Computed values

cubic double perovskite InKCs2Cl6, Hg_In defect, 1 in 4 / HSE06 / energy of substitution 4.4 eV